## orthorhombic calcium tin sulfide (Ca<sub>2</sub>SnS<sub>4</sub>) (Pbam)
GAM results
energy of formation: -1.13 eV/atom